Calculated properties

According to DFT (r2SCAN), Pd2Al2O7 (C2/m) has a magnetization M of 0.00 μB per atom. According to DFT (r2SCAN), YMg5Pd (Cmcm) has a formation energy of -0.32 eV atom⁻¹. According to DFT (r2SCAN), MgAl2O4 (Imma) has a formation energy of -3.21 eV atom⁻¹. When MgAl2O4 (spinel, Fd-3m) is measured, the formation enthalpy is -549.5 kcal/mol, or -3.404 eV/atom (298.15 K, activity-corrected Al-Mg melt equilibrium). At the r2SCAN+rVV10 level, Ge2SbAsSe2 (P3m1) shows a calculated VBM–CBM gap of 0.07 eV. According to hybrid DFT (HSE06), Na2InHf2O2N3 (R-3m) (temperature: 300) has a HSE06 BTE lattice thermal conductivity κL in the best-conducting direction at 300 K of 16.39 W m⁻¹ K⁻¹, an average isotopically pure lattice thermal conductivity at 300 K (BTE, HSE06) of 11.90 W m⁻¹ K⁻¹, a τ_4ph⁻¹/τ_tot⁻¹ for heat-carrying phonons at T = 300 K (HSE06, Boltzmann equation) of 8.6 %, a Λ at κ_cum/κL = 0.5 (HSE06 phonon BTE, 300 K) of 23.0 nm, an a-axis lattice thermal conductivity at 300 K (BTE, HSE06) of 16.39 W m⁻¹ K⁻¹ and a lattice thermal conductivity κb at 300 K from HSE06 BTE calculations of 16.39 W m⁻¹ K⁻¹. According to G₀W₀@r2SCAN, Ni2Si (P-62m) has a G0W0 electron lifetime at 2 eV of 9.6 fs, a hot-electron inelastic mean free path at 2 eV calculated with G0W0 of 5.1 nm, a hot-electron inelastic mean free path at 5 eV calculated with G0W0 of 2.0 nm, a τh at 2 eV (G₀W₀) of 3.8 fs and an inelastic mean free path (IMFP) of 2 eV holes from G₀W₀ of 0.4 nm. According to isotropic Eliashberg theory in r2SCAN, Ra6IrPt (R3) has a Tc obtained from the isotropic Eliashberg equations with the r²SCAN functional of 0.0 K. At the BSE on r2SCAN level, (NO)(BF4) (P212121) (element: N) shows a redshift of the first nitrogen K-edge peak from the conduction band onset by the Bethe-Salpeter equation of 8.8 eV and a X-ray linear dichroism (XLD) at the nitrogen K edge of 22.64 Mb. According to DFT (r2SCAN), Lu3ZrHgTl3 (P4mm) has a cell volume per atom of 24.1 Å³/atom. According to DFT (r2SCAN), Ti4VN5 (I4/m) has a theoretical density of 5.51 g/cm3, an E_hull (compound itself excluded from the hull) of 8 meV/atom, a cohesive energy (E_coh) of 6.55 eV atom⁻¹ and a density of states at the Fermi level of 0.27 per eV per atom. At the DFT (r2SCAN) level, RuRh3Al4 (Im-3m) (spin-orbit: if heavy) shows a phonon-limited resistivity at 300 K along the most conductive direction (r2SCAN, with any spin-orbit correction) of 3.03 uOhm cm, a r2SCAN electrical resistivity anisotropy ratio (max/min, including any SOC correction) of 1.00, a Ziman resistivity ρe-ph at T = 77 K (r²SCAN plus SOC correction, if any) of 0.30 uOhm cm, a phonon-limited TCR at 300 K (r2SCAN, including any SOC correction) of 0.407 % per K, a τ_Drude (300 K, r2SCAN, SOC-corrected where applicable) of 64.0 fs and a plasma frequency (r2SCAN, with any SOC correction) of 5.02 eV. According to DFT (r2SCAN), KAl2SnBi3 (R3m) has a cell volume per atom of 35.3 Å³/atom. According to r2SCAN+U, Ni2In2O7 (Fd-3m) has a magnetization M of 0.00 μB per atom. According to DFT (r2SCAN), Cu4Au2Be2Te3 (P-4m2) has a formation energy of -0.06 eV atom⁻¹. At the DFT (r2SCAN) level, Ti3W4C7 (R-3m) shows a cell volume per atom of 10.2 Å³/atom. At the DFT (r2SCAN) level, SmLu3Al2O9 (P21/c) shows a bulk modulus B0 of 151 GPa.